1. TaCo2B (space group Pnma): DFT-r2SCAN theoretical density 12.21 g/cc, decomposition energy (negative if stable) 67 meV atom⁻¹, cohesive energy 6.29 eV/atom, N(EF) 0.29 per eV per atom
2. NdNi₂Cd₂₀ (space group Fd-3m): DFT-r2SCAN theoretical density 8.85 g/cc, decomposition energy (negative if stable) -1 meV atom⁻¹, N(EF) 0.32 per eV per atom
3. MgCdGe₂P₄ (space group I-4): DFT-r2SCAN theoretical density 3.79 g/cc, decomposition energy (negative if stable) 0 meV atom⁻¹, cohesive energy 3.30 eV/atom
4. Mn3Se2S4 (space group Pbca): DFT-r2SCAN theoretical density 4.22 g/cc, decomposition energy (negative if stable) 87 meV atom⁻¹, cohesive energy 3.62 eV/atom
5. V2Si2O7 (space group P-1): DFT-r2SCAN theoretical density 3.79 g/cc, decomposition energy (negative if stable) 57 meV atom⁻¹, cohesive energy 6.30 eV/atom
6. Li₄Ni₃Sn₅O₁₆ (space group P1): r2SCAN+U theoretical density 5.73 g/cc, decomposition energy (negative if stable) 19 meV atom⁻¹
7. ZrCu5 (space group F-43m): DFT-r2SCAN theoretical density 8.55 g/cc, decomposition energy (negative if stable) 1 meV atom⁻¹, cohesive energy 4.33 eV/atom, N(EF) 0.63 per eV per atom
8. CsSe4 (space group P21/c): r2SCAN+rVV10 theoretical density 4.76 g/cc, decomposition energy (negative if stable) -6 meV atom⁻¹, cohesive energy 2.85 eV/atom
9. BaCu₅As₃ (space group Cmcm): DFT-r2SCAN theoretical density 7.29 g/cc, decomposition energy (negative if stable) 8 meV atom⁻¹, cohesive energy 3.71 eV/atom, N(EF) 0.36 per eV per atom
10. HgZn₃Te₄ (space group Pmn2₁): DFT-r2SCAN theoretical density 6.26 g/cc, decomposition energy (negative if stable) 10 meV atom⁻¹, cohesive energy 2.21 eV/atom
11. BaCaP₄O₁₂ (space group P2₁/c): r2SCAN+rVV10 theoretical density 3.28 g/cc, decomposition energy (negative if stable) -1 meV atom⁻¹, cohesive energy 5.71 eV/atom
12. KSb₂Se₄ (space group P-1): DFT-r2SCAN theoretical density 4.58 g/cc, decomposition energy (negative if stable) 1 meV atom⁻¹, cohesive energy 2.87 eV/atom
13. CaCo₄(TeO₃)₄Cl₂ (space group C2/c): r2SCAN+U+rVV10 theoretical density 4.88 g/cc, decomposition energy (negative if stable) 2 meV atom⁻¹
14. KMn₃S₆ (space group P-3m1): r2SCAN+rVV10 theoretical density 3.50 g/cc, decomposition energy (negative if stable) 76 meV atom⁻¹, cohesive energy 3.86 eV/atom, N(EF) 0.36 per eV per atom
15. NiSbO₄ (space group I4₁md): DFT-r2SCAN theoretical density 6.42 g/cc, decomposition energy (negative if stable) 31 meV atom⁻¹, cohesive energy 4.39 eV/atom, N(EF) 0.06 per eV per atom
16. cobalt tellurite (space group Pnma): DFT-r2SCAN theoretical density 6.51 g/cc, decomposition energy (negative if stable) 76 meV atom⁻¹, cohesive energy 4.18 eV/atom
17. NaBaI₃ (space group P2₁/c): r2SCAN+rVV10 theoretical density 4.06 g/cc, decomposition energy (negative if stable) 79 meV atom⁻¹, cohesive energy 3.31 eV/atom
18. ZrCuGa (space group P6₃/mmc): DFT-r2SCAN theoretical density 7.55 g/cc, decomposition energy (negative if stable) 25 meV atom⁻¹, cohesive energy 4.63 eV/atom, N(EF) 0.75 per eV per atom
19. LiBe₄Al (space group F-43m): DFT-r2SCAN theoretical density 1.95 g/cc, decomposition energy (negative if stable) 16 meV atom⁻¹, cohesive energy 3.44 eV/atom, N(EF) 0.13 per eV per atom
20. ZrAgZn (space group P6₃/mmc): DFT-r2SCAN theoretical density 8.30 g/cc, decomposition energy (negative if stable) 40 meV atom⁻¹, cohesive energy 3.52 eV/atom, N(EF) 0.46 per eV per atom
21. Ag₃ZrTe₄ (space group P-43m): DFT-r2SCAN theoretical density 5.75 g/cc, decomposition energy (negative if stable) 55 meV atom⁻¹, cohesive energy 3.33 eV/atom, N(EF) 1.11 per eV per atom
22. Ca2MnTaO6 (space group P21/m): DFT-r2SCAN theoretical density 5.82 g/cc, decomposition energy (negative if stable) 15 meV atom⁻¹, cohesive energy 6.27 eV/atom [expt.: CaMn0.5Ta0.5O3 (alloy, orthorhombic perovskite, Pnma): density = 5.811 g/cm³ (X-ray density)]
23. Hf₃Pt₄Sb₄ (space group I-42m): DFT-r2SCAN theoretical density 11.87 g/cc, decomposition energy (negative if stable) -125 meV atom⁻¹, cohesive energy 5.69 eV/atom
24. pyrochlore dysprosium stannate: DFT-HSE06 theoretical density 8.03 g/cc, decomposition energy (negative if stable) -63 meV atom⁻¹